Si(100)-(2×1), with one H on each dimer atom, after replacing 6.8 H per nm² by I, 1.18 nm² cell / r2SCAN+rVV10 (remark: from a provisional projection) / mean I-Si ICOHP for added iodine bonded to 1 Si -5.49 eV / mean ICOBI per I–Si bond, added I with 1 Si neighbors 0.96
I/NiSi(010) (coverage 10.6 atoms nm⁻², clean starting surface, Pnma cell with b shortest), surface area of 1.13 nm² per cell / r2SCAN+rVV10 (remark: a rebuilt layer, which a real surface needn't reach; from a provisional projection; the starting surface has a lower form) / mean I-Si ICOHP for added iodine bonded to 1 Si -5.11 eV / mean ICOBI per I–Si bond, added I with 1 Si neighbors 0.91